First-principles data

[HSE06 at r²SCAN's lattice] diamond cubic Si (space group Fd-3m), C on Si's site next to Sn on Si's site, charge 0, C3v symmetry, local vibrational mode: the highest of 2, 2-fold degenerate: harmonic mode frequency ω (64-site supercell, Brillouin zone sampled at one point) = 646 cm^-1